DFT results

compound & space group & system & method & remark & E_surf [J/m2] \\
\hline
orthorhombic Nb3N5 (001) & Cmcm, No. 63 & 15.5 Å thick & SevenNet-0 (machine-learned potential) & - & 1.02 \\
orthorhombic Cd2MgS3 (100) & Pmn21, No. 31 & 4.1 Å thick & WC & doubtful: it includes the strain energy of another functional's geometry & 0.46 \\